Computed values

* InAsO4 in I41/a, no. 88, in the unit cell of BiAsO4: SevenNet-l3i5 (machine-learned potential) (remark: without LO-TO splitting) highest optical phonon frequency at Γ 680 1/cm